Simulation summary

The (111) surface of Cu3VSe4 (P-43m) was studied in r²SCAN (remark: may be polar), where its surface energy equals 0.61 J/m².

Within r2SCAN+rVV10, Tl5Bi (C2/m) is found to have a shear modulus of 7 GPa and a Young's modulus of 20 GPa.

Ta2MnAl3 (P63/mmc) was studied in r²SCAN, where its bulk modulus equals 161 GPa.

Within HSE06, wurtzite-kesterite Ag2ZnSiS4 (temperature: 300) is found to have a lattice thermal conductivity along c at 300 K by the Boltzmann equation in HSE06 of 0.86 W/(m K).